compound  space group  theory  superconducting transition temperature from isotropic Eliashberg theory [K]
Zr2AuIn  No. 139  isotropic Eliashberg theory in PBEsol  1.6